Computed values

r²SCAN+D3(BJ)-ATM gives the (110) surface plane of Mg3Y2 intermetallic (space group P4/mmm) (t_film = 10.5 Å) a N(E) within ~0.2 eV of EF of 0.999 states/eV per atom. v2-sregTM gives the (100) surface of HfPdCuSi2 (space group I-4m2) (5.6 Å film) a N(E) within ~0.2 eV of EF of 0.759 states/eV per atom.